ZrB2 (space group P6/mmm), on the lattice of TiB2 / PBE / density of states within about 0.2 eV of the Fermi energy: 0.095 states/eV per atom
bcc K, at 6 GPa / LDA / density of states within about 0.2 eV of the Fermi energy: 0.743 states/eV per atom / mean Fermi velocity ⟨vF⟩: 6.795 10⁵ m/s
Ta2WCu (space group P4/mmm) / r2SCAN (remark: without LO-TO splitting) / ω_max(Γ): 197 cm⁻¹
tetragonal ordered CuIn0.5Ga0.5Te2 (space group I-4) / PBEsol / polycrystalline shear wave velocity: 1.965 km/s / elastic-constant Debye temperature TD: 214.9 K
cubic PbCl2 (space group Fm-3m) / HSE06@PBE / calculated band gap Eg: 4.29 eV [measured: PbCl2 (orthorhombic, Pnma): band gap 4.86 eV (5 K, from n=1 and n=2 excitons, assumed hydrogenic, exciton series)]
B3 ZnO / rSCAN / hole effective mass (harmonic mean over directions): 0.503 m0 [measured: ZnO (wurtzite, P63mc): hole mass 0.59 m_e (single value)]
trigonal ordered Mg0.5Zn0.5O (space group P3m1) / PBEsol on HSE06 bands with spin–orbit coupling / directionally averaged electron mobility at room temperature: 182.4 cm²/Vs / electron mobility in the ab plane at room temperature: 205.8 cm²/Vs / c-axis electron mobility at room temperature: 135.8 cm²/Vs / mean electron mobility in the plane of strain at room temperature: 205.8 cm²/Vs / μn (300 K, normal to strain plane): 135.8 cm²/Vs
antifluorite Li2Se, at 6 GPa / HSE06@PBE / calculated minimum direct energy gap: 5.105 eV